Calculations on tetragonal PbZnO2 (space group #99) (+2.4% uniaxial strain along [110], other dimensions held) with HSE06@PBE yield a computed band gap of 2.9 eV.
Calculations on GaB5N3P3 (space group P-6m2) with DFT (PBE) yield a computed band gap of 0.6 eV.
With GW (G0W0@PBEsol), we obtain for hexagonal yttrium monoaluminate a computed band gap of 5.6 eV.
With LDA (VWN), we obtain for trigonal HfTe2 (hafnium(IV) telluride) (space group #164) (+2.4% uniaxial strain along [0001], other dimensions held) a computed band gap of 0.0 eV.
With DFT (PBE), we obtain for rhombohedral Pb2ZrSnO6 (space group #160) a computed band gap of 3.0 eV.
With DFT (PBE), we obtain for trigonal Ta4CN (space group #147) a computed band gap of 0.0 eV.
Calculations on marcasite-type iron diselenide (space group #58) (+3% uniaxial strain along [001]) with GW (G0W0@PBE) (remark: doubtful) yield a computed band gap of 0.5 eV. When unstrained FeSe2 (Pnnm) is measured, the band gap is 0.9 eV.
Calculations on purple plague (gold dialuminide) with rev-vdW-DF2 yield a computed band gap of 0.0 eV. Experiment gives AuAl2 (Fm-3m) a band gap of 0 eV (a metal, no gap).